Calculated properties

arsenopyrite-type iridium dinitride (-2.4% biaxial strain in the (010) plane) was studied in r²SCAN, where its cell volume per atom equals 8.8 Å³/atom.
RbZn2BO3Cl2 (R32, #155) was studied in LDA, where its cell volume per atom equals 20.2 Å³/atom.
Within r²SCAN, ZrNi4Cu (F-43m) is found to have a cell volume per atom of 12.3 Å³/atom.
Within PET-MAD-S 1.6 (machine-learned potential), intermetallic Ba3SrZnCd (Amm2, #38) is found to have a cell volume per atom of 43.5 Å³/atom.